DFT results

## interstitial C near the interface of nitrided SiO2 on the polar faces of 4H-SiC, 0.4 Å into the 4H-SiC from interface 1, the Si face, (0001), of 4H-SiC against nitrided SiO2, bonded to 4 Si at charge +2, bonded to 4 Si at charge -2
DFT-HSE06 results
remark: one site in one model; the defect moves or rebonds away from this site; this method missed its lab check; includes rebonding
vertical level above valence band of 4H-SiC (charge -2 to -1): 1.98 eV
relaxation energy after the vertical transition (charge -2 to -1): 0.79 eV
mass-weighted displacement ΔQ between the charge states (-1/-2): 2.6 amu^½ Å